Calculated properties

Formula & Method & Remark & Result \\
\hline
the reaction CHC* → C2* + H* on Al-terminated θ-CuAl2(001) & harmonic transition-state theory on rev-vdW-DF2 & this method missed its lab check on barriers; the surface itself rearranges & log10 of the forward rate constant in s⁻¹ (200 °C) 5.2; log10 of the forward rate constant in s⁻¹ (300 °C) 6.6; log10 of the forward rate constant in s⁻¹ (400 °C) 7.7; log10 of the backward rate constant in s⁻¹ (300 °C, per site at unit coverages) 8.2 \\
reaction Co(Cp)* + O* → Co(cyclo[CCHCHCHCH])* + OH* on Co(0001) & harmonic transition-state theory on RPBE//rev-vdW-DF2 & - & log10 of the forward rate constant in s⁻¹ (200 °C, per site at unit coverages) -3.3; log10 of the forward rate constant in s⁻¹ (300 °C, per site at unit coverages) -0.5; log10 of the forward rate constant in s⁻¹ (400 °C, per site at unit coverages) 1.4; log10 of the backward rate constant in s⁻¹ (300 °C, per site at unit coverages) 8.9 \\
CH3C(CH3)O* → CH3CCH3* + O* on C49 TiSi2(021) (Si-terminated, a < c < b setting) & harmonic transition-state theory on rev-vdW-DF2 & this method missed its lab check on barriers; the surface itself rearranges & log10 of the forward rate constant in s⁻¹ (200 °C) 8.5; log10 of the forward rate constant in s⁻¹ (300 °C) 9.4; log10 of the forward rate constant in s⁻¹ (400 °C) 10.1 \\
scission of AlH3I* into AlH3* and I* on γ-TiAl(110) terminated by Al & harmonic transition-state theory on optB88-vdW//rev-vdW-DF2 & the same calculation in rev-vdW-DF2 missed its lab check on barriers; a bond is so stretched that an adsorbate may be little more than its pieces & log10 of the forward rate constant in s⁻¹ (200 °C) 7.2; log10 of the forward rate constant in s⁻¹ (300 °C) 8.2; log10 of the forward rate constant in s⁻¹ (400 °C) 8.9 \\
the reaction Al(CH3)3* + MoOCl3* → Al(CH3)3Cl* + MoOCl2* on Mo(110) & harmonic transition-state theory on optB88-vdW//rev-vdW-DF2 & the same calculation in rev-vdW-DF2 missed its lab check on barriers; only an estimate, as no saddle converged & log10 of the forward rate constant in s⁻¹ (200 °C, per site at unit coverages) 2.8; log10 of the forward rate constant in s⁻¹ (300 °C, per site at unit coverages) 4.7; log10 of the forward rate constant in s⁻¹ (400 °C, per site at unit coverages) 6.1 \\
hydrogen transfer from adsorbed Ta(NH3)F4 to the N-terminated ε-TaN(10-11) surface to form adsorbed Ta(NH2)F4 & harmonic transition-state theory on optB88-vdW//rev-vdW-DF2 & the same calculation in rev-vdW-DF2 missed its lab check on barriers & log10 of the forward rate constant in s⁻¹ (200 °C) 0.5; log10 of the forward rate constant in s⁻¹ (300 °C) 2.5; log10 of the forward rate constant in s⁻¹ (400 °C) 3.9; log10 of the backward rate constant in s⁻¹ (300 °C, per site at unit coverages) -7.0 \\
the reaction SiH2F2* → SiHF2* + H* on Si-terminated NbSi2(10-12) & harmonic transition-state theory on r2SCAN+rVV10//rev-vdW-DF2 & the same calculation in rev-vdW-DF2 missed its lab check on barriers & log10 of the forward rate constant in s⁻¹ (200 °C) 12.7; log10 of the forward rate constant in s⁻¹ (300 °C) 12.8; log10 of the forward rate constant in s⁻¹ (400 °C) 12.9; log10 of the backward rate constant in s⁻¹ (300 °C, per site at unit coverages) 9.8; log10 of the reaction probability per collision from the gas (300 °C) 0.0 \\
the reaction SiF3* → SiF2* + F* on Si-terminated tetragonal WSi2(112) & harmonic transition-state theory on optB88-vdW//rev-vdW-DF2 & the same calculation in rev-vdW-DF2 missed its lab check on barriers; the saddle has no imaginary mode on a rigid slab & log10 of the forward rate constant in s⁻¹ (200 °C) 7.2; log10 of the forward rate constant in s⁻¹ (300 °C) 8.0; log10 of the forward rate constant in s⁻¹ (400 °C) 8.6; log10 of the backward rate constant in s⁻¹ (300 °C, per site at unit coverages) 8.2 \\